Computed values

* amorphous ternary oxide containing indium and zinc in a mole ratio of 1 to 3, Zn atom (bonded to 4 O; 3.81 Å from the defect) at interstitial H (charge -1; as H on metal; nearest metals Zn at 1.7 Å, Zn at 1.7 Å, Zn at 2.6 Å, Zn at 2.6 Å and Zn at 2.7 Å): r2SCAN (remark: not checked against measurements; a learned potential made the glass; usually not the lowest form at this charge; without the cell's charged background, about 0.2 eV higher per unit of positive charge; with the core hole its sign may differ) Zn 1s BE shift (initial state only) vs. mean Zn BE of the defect-free film -0.23 eV, initial-state Zn 1s core-level binding energy shift relative to the same atom in the defect-free structure -0.15 eV
* gaseous AlMe3(NHMe2), name: (dimethylamine)trimethylaluminium: ωB97X-D3(BJ) zero-point energy 5.535 eV
* gaseous Ru(CO)4(thf), thf: tetrahydrofuran: PBE0-D3(BJ) dipole moment 6.05 D, E(HOMO) -6.16 eV, calculated energy difference between the LUMO and the HOMO 4.39 eV, ZPE 399.0 kJ/mol, standard molar entropy at 298 K 538 J/(mol K), harmonic frequency of the strongest IR band 2052 cm⁻¹
* wurtzite-structure Al₀.₆₇Sc₀.₃₃N containing 8.33 at.% zinc and 8.33 at.% titanium relative to total cations, zero pressure, one Al₂₄Sc₁₆Ti₄Zn₄N₄₈ SQS: PBEsol stiffened longitudinal acoustic velocity along c 7.59 km s⁻¹
* gaseous RuI(CO)⁻, triplet, anion of: carbonyliodoruthenium: ωB97X-D3(BJ) Hirshfeld charge of the ruthenium atom -0.03 e, Hirshfeld charge of the iodine atom -0.55 e, sum of Hirshfeld atomic charges over the CO ligand -0.42 e, Hirshfeld spin on Ru 1.98, Hirshfeld spin on I 0.03, Hirshfeld spin population on the carbonyl ligand 0.00
* O at an interstitial site in amorphous In-Ga-Zn oxide (In:Ga:Zn = 3:2:1 at. ratio), at a site where it rests at charge 0 as a peroxide ion, with O bonded to Ga at 1.89 Å, Ga at 2.06 Å, and O bonded to Ga at 2.08 Å, In at 2.15 Å, In at 2.34 Å: HSE06 (relaxed in HSE06) (remark: a learned potential made the glass; not checked against measurements, and a related check on crystals missed; one site in one model) effective correlation energy U -0.46 eV
* ZnEt2 adsorbed on bare cubic TaN(100), distorted, intact molecule, surface coverage 0.65 nm^-2: r²SCAN+rVV10 (remark: this method missed its lab check; the thin slab distorts; the surface is metastable, as it has a lower form) adsorption energy (negative if bound) -1.51 eV
* polar orthorhombic Hf₀.₅Zr₀.₅O₂ (space group 29) with cation-site La at 6.25% and compensating O vacancies on 1.56% of the O sublattice, film orientation (111), biaxial strain -1%, one Hf₁₅Zr₁₅La₂O₆₃ SQS, switching path: uniform, via tetragonal: r²SCAN+rVV10 (remark: this method missed its lab check; the tetragonal structure is distorted; real films switch at far lower fields) intrinsic coercive field for forward switching, from the steepest slope of the energy path 8.9 MV/cm, intrinsic coercive field for backward switching, from the steepest slope of the energy path 6.3 MV/cm